Computed values

| Compound | System | Theory | Remark | Result |
|---|---|---|---|---|
| Rh at an Ti site in a-Ti₄₂Si₈N₅₀ | averaged over the different sites | PBEsol on r2SCAN geometries | not checked against measurements; a learned potential made the glass; some hops don't start from their lowest state; sites were chosen for an easy hop of the host's atom | Em into a neighbouring V_Ti 1.02 eV |
| W at an Ti site in a-Ti₄₇N₃₃O₂₀ | averaged over the different sites | r2SCAN | not checked against measurements; a learned potential made the glass; the electronic state varies in some hops; sites were chosen for an easy hop of the host's atom | Em into a neighbouring V_Ti 1.51 eV; vacancy-hop activation energy relative to Ti self-diffusion (migration barrier difference minus binding energy) 0.91 eV |